r²SCAN+rVV10 run on BaCoP (space group No. 129) finished: ⟨V_Bader⟩(Ba) = 38.1 Å^3, ⟨V_Bader⟩(Co) = 11.8 Å^3, ⟨V_Bader⟩(P) = 23.4 Å^3
r²SCAN run on Mg₂Rh₃Ga (space group No. 164) finished: ⟨V_Bader⟩(Mg) = 4.9 Å^3, ⟨V_Bader⟩(Rh) = 20.9 Å^3, ⟨V_Bader⟩(Ga) = 12.3 Å^3
r²SCAN run on Ca2AgGa2 (space group C2/m) finished: ⟨V_Bader⟩(Ca) = 15.5 Å^3, ⟨V_Bader⟩(Ag) = 27.2 Å^3, ⟨V_Bader⟩(Ga) = 30.1 Å^3
r²SCAN run on Cs₃GaO₃ (space group No. 12) finished: ⟨V_Bader⟩(Cs) = 33.2 Å^3, ⟨V_Bader⟩(Ga) = 9.8 Å^3, ⟨V_Bader⟩(O) = 18.0 Å^3
r²SCAN run on Ta₂Nb₅Au (space group No. 139) finished: ⟨V_Bader⟩(Ta) = 18.4 Å^3, ⟨V_Bader⟩(Nb) = 16.6 Å^3, ⟨V_Bader⟩(Au) = 22.2 Å^3
r²SCAN+rVV10 run on SrBrCl (space group P21/m) finished: ⟨V_Bader⟩(Sr) = 19.1 Å^3, ⟨V_Bader⟩(Br) = 39.2 Å^3, ⟨V_Bader⟩(Cl) = 35.4 Å^3
r²SCAN run on HoMn2Ge2 (space group I4/mmm) finished: ⟨V_Bader⟩(Ho) = 17.0 Å^3, ⟨V_Bader⟩(Mn) = 13.9 Å^3, ⟨V_Bader⟩(Ge) = 22.2 Å^3
r²SCAN run on LaY5Se6 (space group C2/m) finished: ⟨V_Bader⟩(La) = 22.9 Å^3, ⟨V_Bader⟩(Y) = 16.4 Å^3, ⟨V_Bader⟩(Se) = 31.8 Å^3
r²SCAN run on Hg₆Ge₂O₇ (space group No. 12) finished: ⟨V_Bader⟩(Hg) = 25.7 Å^3, ⟨V_Bader⟩(Ge) = 7.8 Å^3, ⟨V_Bader⟩(O) = 14.6 Å^3
r²SCAN run on Ba3SrSn4O12 (space group Pmmm) finished: ⟨V_Bader⟩(Ba) = 21.6 Å^3, ⟨V_Bader⟩(Sr) = 16.9 Å^3, ⟨V_Bader⟩(Sn) = 9.4 Å^3, ⟨V_Bader⟩(O) = 13.3 Å^3
r²SCAN run on ABW-type CsAlSiO₄ finished: ⟨V_Bader⟩(Cs) = 35.8 Å^3, ⟨V_Bader⟩(Al) = 3.4 Å^3, ⟨V_Bader⟩(Si) = 2.7 Å^3, ⟨V_Bader⟩(O) = 17.9 Å^3
r²SCAN+rVV10 run on Cs₅U₂S₄ICl₈ (space group No. 71) finished: ⟨V_Bader⟩(Cs) = 38.1 Å^3, ⟨V_Bader⟩(U) = 18.3 Å^3, ⟨V_Bader⟩(S) = 28.2 Å^3, ⟨V_Bader⟩(I) = 60.0 Å^3, ⟨V_Bader⟩(Cl) = 33.0 Å^3
r²SCAN run on FeCuP (space group No. 129) finished: ⟨V_Bader⟩(Fe) = 9.6 Å^3, ⟨V_Bader⟩(Cu) = 11.4 Å^3, ⟨V_Bader⟩(P) = 15.1 Å^3
r²SCAN+rVV10 run on PbInSe2 (space group Cm) finished: ⟨V_Bader⟩(Pb) = 27.6 Å^3, ⟨V_Bader⟩(In) = 22.9 Å^3, ⟨V_Bader⟩(Se) = 33.5 Å^3
r²SCAN run on RhCu (space group No. 129) finished: ⟨V_Bader⟩(Rh) = 14.2 Å^3, ⟨V_Bader⟩(Cu) = 11.2 Å^3
r²SCAN run on Hf₆CoIr₅ (space group No. 10) finished: ⟨V_Bader⟩(Hf) = 12.6 Å^3, ⟨V_Bader⟩(Co) = 15.8 Å^3, ⟨V_Bader⟩(Ir) = 23.0 Å^3
r²SCAN run on Ca₇MgZn₂ (space group No. 139) finished: ⟨V_Bader⟩(Ca) = 20.8 Å^3, ⟨V_Bader⟩(Mg) = 71.5 Å^3, ⟨V_Bader⟩(Zn) = 62.4 Å^3
r²SCAN run on HfSnSb (space group No. 129) finished: ⟨V_Bader⟩(Hf) = 16.1 Å^3, ⟨V_Bader⟩(Sn) = 24.5 Å^3, ⟨V_Bader⟩(Sb) = 30.1 Å^3
r²SCAN+rVV10 run on C₂₄H₃₀Cl₂N₂O₆ (space group No. 2) finished: ⟨V_Bader⟩(C) = 8.7 Å^3, ⟨V_Bader⟩(H) = 5.6 Å^3, ⟨V_Bader⟩(O) = 17.2 Å^3, ⟨V_Bader⟩(N) = 16.6 Å^3, ⟨V_Bader⟩(Cl) = 31.5 Å^3
r²SCAN run on La₃RhPd₂InSn₂ (space group No. 38) finished: ⟨V_Bader⟩(La) = 22.4 Å^3, ⟨V_Bader⟩(Rh) = 22.0 Å^3, ⟨V_Bader⟩(Pd) = 25.4 Å^3, ⟨V_Bader⟩(In) = 23.8 Å^3, ⟨V_Bader⟩(Sn) = 25.1 Å^3
r²SCAN+rVV10 run on La₄Sb₂PTe (space group No. 10) finished: ⟨V_Bader⟩(La) = 24.0 Å^3, ⟨V_Bader⟩(Sb) = 43.6 Å^3, ⟨V_Bader⟩(P) = 36.2 Å^3, ⟨V_Bader⟩(Te) = 41.6 Å^3
r²SCAN run on Sc₄Pt₂CuZn (space group No. 166) finished: ⟨V_Bader⟩(Sc) = 10.8 Å^3, ⟨V_Bader⟩(Pt) = 29.4 Å^3, ⟨V_Bader⟩(Cu) = 19.4 Å^3, ⟨V_Bader⟩(Zn) = 19.5 Å^3
r²SCAN run on Cu₆AgAu₅ (space group No. 65) finished: ⟨V_Bader⟩(Cu) = 11.2 Å^3, ⟨V_Bader⟩(Ag) = 15.6 Å^3, ⟨V_Bader⟩(Au) = 18.3 Å^3
r²SCAN+U run on CaV₂(PO₄)₃ (space group No. 5) finished: ⟨V_Bader⟩(Ca) = 13.1 Å^3, ⟨V_Bader⟩(V) = 7.3 Å^3, ⟨V_Bader⟩(P) = 2.8 Å^3, ⟨V_Bader⟩(O) = 15.7 Å^3
r²SCAN run on ScHf₄N₄ (space group No. 87) finished: ⟨V_Bader⟩(Sc) = 10.8 Å^3, ⟨V_Bader⟩(Hf) = 13.8 Å^3, ⟨V_Bader⟩(N) = 12.5 Å^3
r²SCAN+U run on Ca₂CoIrO₆ (space group No. 14) finished: ⟨V_Bader⟩(Ca) = 11.2 Å^3, ⟨V_Bader⟩(Co) = 8.6 Å^3, ⟨V_Bader⟩(Ir) = 10.5 Å^3, ⟨V_Bader⟩(O) = 12.2 Å^3
r²SCAN+U+rVV10 run on CsRb2Cu2Cl6 (space group C2/m) finished: ⟨V_Bader⟩(Cs) = 37.5 Å^3, ⟨V_Bader⟩(Rb) = 27.4 Å^3, ⟨V_Bader⟩(Cu) = 14.5 Å^3, ⟨V_Bader⟩(Cl) = 33.5 Å^3
r²SCAN run on LiCaInN2 (space group P21/c) finished: ⟨V_Bader⟩(Li) = 3.2 Å^3, ⟨V_Bader⟩(Ca) = 12.1 Å^3, ⟨V_Bader⟩(In) = 16.0 Å^3, ⟨V_Bader⟩(N) = 18.0 Å^3
r²SCAN run on La₆IrO₁₂ (space group No. 148) finished: ⟨V_Bader⟩(La) = 19.0 Å^3, ⟨V_Bader⟩(Ir) = 11.2 Å^3, ⟨V_Bader⟩(O) = 15.0 Å^3
r²SCAN+rVV10 run on HgN₂I₂ (space group No. 12) finished: ⟨V_Bader⟩(Hg) = 22.8 Å^3, ⟨V_Bader⟩(N) = 19.2 Å^3, ⟨V_Bader⟩(I) = 44.2 Å^3
r²SCAN run on SrMg₅Au₃ (space group No. 63) finished: ⟨V_Bader⟩(Sr) = 22.6 Å^3, ⟨V_Bader⟩(Mg) = 7.7 Å^3, ⟨V_Bader⟩(Au) = 48.4 Å^3
r²SCAN run on Mg₄In₇Bi (space group No. 12) finished: ⟨V_Bader⟩(Mg) = 9.1 Å^3, ⟨V_Bader⟩(In) = 31.9 Å^3, ⟨V_Bader⟩(Bi) = 39.4 Å^3